[r²SCAN] Sc2Zr2Au (I4/mmm): 300 K lattice-scattering resistivity in the basal plane = 79.98 μΩ·cm, phonon-induced electrical resistivity in the c direction at 300 K = 112.6 μΩ·cm, electron-phonon coupling strength λ = 1.362, electronic mean free path ℓ at 300 K = 1.843 nm
[r2SCAN+SOC] VPdNi2Ge2 (P4mm), at 5 GPa: calculated VBM–CBM gap = 0.0 eV
[PBEsol] SrCd3O4 (Pm-3m): mean density of states in a window of roughly ±0.2 eV centred on EF = 0.153 states/eV per atom
[HSE06+D3] AuS (C2/m), -2.25% biaxial strain in the (100) plane, other dimensions held: calculated VBM–CBM gap = 1.3 eV
[HISS+SOC] NiGaSb (R-3m): calculated VBM–CBM gap = 0.0 eV
[HSE06] BaCoSiO6 (P312) (remark: not the ground state): lowest ω_opt(Γ) (< 0 if imaginary) = 92.26 1/cm
[MS-B86bl] HgZnS2 (R3m) (remark: doubtful: the cell isn't fully relaxed): volume per atom = 23 A^3/atom
[LDA] Sn3SiS4Te4 (P1): E_mix (ref. SiSTe and SnSTe, both P21/c) = -1.451 meV/atom